Computed values

In₂AlNAs₂ (I4̄m2) / PET-MAD-S 1.6 (machine-learned potential) / lowest optical phonon at the zone centre (negative if imaginary): 69.05 cm⁻¹
TiO2 (P6222) / DFT (r2SCAN) (remark: doubtful: it includes the strain energy of another functional's geometry) / formation energy: -3.2 eV per atom [observed: TiO2 (phase not stated): formation enthalpy = -944.7 kJ/mol (298 K)]